At the transition-state theory on r²SCAN+rVV10 level, the reaction Co(CO)3(NO) → Co(CO)3* + NO* on clean Co(0001) (0.84 nm² slab cell, gas phase at 10 Pa) (remark: this method missed its lab check on sticking probabilities; the product can fall back, so it assumes a further step that takes 1 s; with estimated vibrations) shows a log10 of the net rate per site in s⁻¹ at 150 °C, ignoring competing reactions of 1.8, a log10 of the net rate per site in s⁻¹ at 250 °C, ignoring competing reactions of 1.5, a log10 of the net rate per site in s⁻¹ at 350 °C, ignoring competing reactions of 1.3 and a log10 of the net rate per site in s⁻¹ at 450 °C, ignoring competing reactions of 1.2. According to transition-state theory on optB88-vdW//r²SCAN+rVV10, the reaction [C2H3O2]* + HfCp2Me2 → Me* + [C2H3O2]Hf(C5H5)2Me* (HfCp2Me2 = bis(cyclopentadienyl)dimethylhafnium) at a full inhibitor layer of acetic acid (bound by AcOH → C2H3O2* + ½ H2; 6.7 per nm²) on clean Cu(111) (1.48 nm² slab cell, gas phase at 10 Pa) (remark: not checked against measurements; a product has no bond to the surface, and might desorb; with estimated vibrations) has a log10 of the net rate per site in s⁻¹ at 150 °C, ignoring competing reactions of -17.9, a log10 of the net rate per site in s⁻¹ at 250 °C, ignoring competing reactions of -14.8 and a log10 of the net rate per site in s⁻¹ at 350 °C, ignoring competing reactions of -12.8. According to transition-state theory on HSE06-D3(BJ)//r²SCAN+rVV10, the reaction O-H* + Ru(C6H6)(chd) → O-Ru(C6H6)(chd·H)* (Ru(C6H6)(chd) = (benzene)(1,3-cyclohexadiene)ruthenium) on β-phase Si₃N₄(0001) covered by 6.0 OH and 6.0 NH per nm² (1.50 nm² slab cell, gas phase at 10 Pa) (remark: r2SCAN+rVV10 missed its lab check on sticking probabilities; a lower path may exist; the product can fall back, so it assumes a further step that takes 1 s; the saddle may be that of another motion; the slab has a lower form) has a log10 of the net rate per site in s⁻¹ at 150 °C, ignoring competing reactions of -14.9, a log10 of the net rate per site in s⁻¹ at 250 °C, ignoring competing reactions of -14.9, a log10 of the net rate per site in s⁻¹ at 350 °C, ignoring competing reactions of -14.9 and a log10 of the net rate per site in s⁻¹ at 450 °C, ignoring competing reactions of -14.9. At the transition-state theory on r²SCAN+rVV10 level, the reaction [C4H10O3Si]H* + Hf(NMe2)4 → [C4H10O3Si]Hf(NMe2)3* + HNMe2 (Hf(NMe2)4 = tetrakis(dimethylamido)hafnium) at a full inhibitor layer of butyltrihydroxysilane (bound by Si(nBu)(OH)3 + OH* → SiC4H11O3* + H2O; 4.2 per nm²) on amorphous HfO₂ with 6.7 OH per 100 Å² of surface (1.19 nm² slab cell, gas phase at 10 Pa) (remark: not checked against measurements; one patch of a glass that a learned potential made; the reference layer relaxed to a lower form; with estimated vibrations) shows a log10 of the net rate per site in s⁻¹ at 150 °C, ignoring competing reactions of -1.5, a log10 of the net rate per site in s⁻¹ at 250 °C, ignoring competing reactions of -2.3 and a log10 of the net rate per site in s⁻¹ at 350 °C, ignoring competing reactions of -2.9. At the transition-state theory on rev-vdW-DF2//r²SCAN+rVV10 level, the reaction [C5H7O2]* + Mo(CO)6 → [C5H7O2]Mo(CO)5* + CO at a full inhibitor layer of acetylacetone (enol) (bound by Hacac → C5H7O2* + ½ H2; 3.4 per nm²), less one molecule per cell, on clean TiN(100) (1.78 nm² slab cell, gas phase at 10 Pa) (remark: not checked against measurements; from a constrained structure, not a true saddle; the final products' energy is unknown; with estimated vibrations) shows a log10 of the net rate per site in s⁻¹ at 150 °C, ignoring competing reactions of -27.7, a log10 of the net rate per site in s⁻¹ at 250 °C, ignoring competing reactions of -22.8 and a log10 of the net rate per site in s⁻¹ at 350 °C, ignoring competing reactions of -19.4. At the transition-state theory on rev-vdW-DF2//r²SCAN+rVV10 level, the reaction [C6H6N]* + MoO2Cl2 → Cl* + [C6H6N]MoO2Cl* at a full inhibitor layer of aniline (bound by aniline → C6H6N* + ½ H2; 2.7 per nm²) on clean W(110) (1.48 nm² slab cell, gas phase at 10 Pa) (remark: not checked against measurements; no saddle was found; the product can fall back, so it assumes a further step that takes 1 s; the products lie above the transition state; with estimated vibrations) shows a log10 of the net rate per site in s⁻¹ at 250 °C, ignoring competing reactions of -17.4, a log10 of the net rate per site in s⁻¹ at 400 °C, ignoring competing reactions of -13.5 and a log10 of the net rate per site in s⁻¹ at 550 °C, ignoring competing reactions of -11.2. At the transition-state theory on rev-vdW-DF2//r²SCAN+rVV10 level, the reaction CoCp2 → C10H9Co* + H* (by C-H scission; CoCp2 = bis(cyclopentadienyl)cobalt) at a full inhibitor layer of aniline (bound by aniline → C6H6N* + ½ H2; 1.9 per nm²) on clean Ru(0001) (1.57 nm² slab cell, gas phase at 10 Pa) (remark: not checked against measurements; assumes that the H is carried off; with estimated vibrations) shows a log10 of the net rate per site in s⁻¹ at 150 °C, ignoring competing reactions of 4.3, a log10 of the net rate per site in s⁻¹ at 250 °C, ignoring competing reactions of 4.2 and a log10 of the net rate per site in s⁻¹ at 350 °C, ignoring competing reactions of 4.2. At the transition-state theory on optB88-vdW//r²SCAN+rVV10 level, the reaction C11H19O2* + H2 → Hthd + H* at a full inhibitor layer of 2,2,6,6-tetramethyl-3,5-heptanedione (enol) (bound by Hthd → C11H19O2* + ½ H2; 1.3 per nm²) on clean Mo(110) (1.54 nm² slab cell, gas phase at 10 Pa) (remark: r2SCAN+rVV10 missed its lab check on layers' densities and losses; a bond of the adsorbed molecule is much longer than in the gas; a higher saddle may lie on the way) shows a log10 of the net rate per site in s⁻¹ at 150 °C, ignoring competing reactions of -26.9, a log10 of the net rate per site in s⁻¹ at 250 °C, ignoring competing reactions of -19.9, a log10 of the net rate per site in s⁻¹ at 350 °C, ignoring competing reactions of -15.2 and a log10 of the net rate per site in s⁻¹ at 450 °C, ignoring competing reactions of -11.8. At the transition-state theory on r²SCAN+rVV10 level, the reaction O-H* + CCTBA → O-Co2(CO)6(C6H10·H)* (CCTBA = dicobalt hexacarbonyl tert-butylacetylene) at a full inhibitor layer of (dimethylamino)trimethylsilane (bound by SiMe3(NMe2) + H* → SiC3H9* + C2H7N; 2.8 per nm²), less one molecule per cell, on amorphous SiO2 with 4.1 OH per nm² (1.45 nm² cell, gas at 10 Pa) (remark: not checked against measurements; no saddle was found; one patch of a glass that a learned potential made; the product can fall back, so it assumes a further step that takes 1 s; the products lie above the transition state; the slab has a lower form; with estimated vibrations) shows a log10 of the net rate per site in s⁻¹ at 150 °C, ignoring competing reactions of -28.6, a log10 of the net rate per site in s⁻¹ at 250 °C, ignoring competing reactions of -26.3 and a log10 of the net rate per site in s⁻¹ at 350 °C, ignoring competing reactions of -24.7. According to transition-state theory on ωB97M-V//r²SCAN+rVV10, the reaction O-[C3H9Si]* + WOCl4 → O-WOCl3* + [C3H9Si]Cl at a full inhibitor layer of (dimethylamino)trimethylsilane (bound by SiMe3(NMe2) + H* → SiC3H9* + C2H7N; 2.7 per nm²), less one molecule per cell, on amorphous Al₂O₃ with 7.2 OH per 100 Å² of surface (1.11 nm² slab cell, gas phase at 10 Pa) (remark: not checked against measurements; one patch of a glass that a learned potential made; the slab has a lower form; with estimated vibrations) has a log10 of the net rate per site in s⁻¹ at 250 °C, ignoring competing reactions of -0.5, a log10 of the net rate per site in s⁻¹ at 400 °C, ignoring competing reactions of -0.2 and a log10 of the net rate per site in s⁻¹ at 550 °C, ignoring competing reactions of -0.3. According to transition-state theory on ωB97M-V//r²SCAN+rVV10, the reaction Si-H* + Hf(NEtMe)4 → Si-Hf(NEtMe)3* + HNEtMe (Hf(NEtMe)4 = tetrakis(ethylmethylamido)hafnium) on NH₂/H-terminated Si(100)-(2×1) (one of each per dimer, all NH₂ on the same side of the dimer row) (1.18 nm² slab cell, gas phase at 10 Pa) (remark: r2SCAN+rVV10 missed its lab check on sticking probabilities; a lower path may exist; crowded by its periodic images; with estimated vibrations) has a log10 of the net rate per site in s⁻¹ at 150 °C, ignoring competing reactions of -8.3, a log10 of the net rate per site in s⁻¹ at 250 °C, ignoring competing reactions of -7.7, a log10 of the net rate per site in s⁻¹ at 350 °C, ignoring competing reactions of -7.3 and a log10 of the net rate per site in s⁻¹ at 450 °C, ignoring competing reactions of -6.9.